Calculated properties

SnPbSi$_{2}$O$_{8}$ (No. 12) by GGA-PBEsol (remark: without LO-TO splitting) => top optical phonon 794 cm-1